With RPBE, we obtain for N at a vacancy of Pt near Pt on Al's site in PtAl2 [Fm-3m] (remark: not checked against measurements) a formation energy relative to that of interstitial N next to a vacancy of Al of -0.41 eV.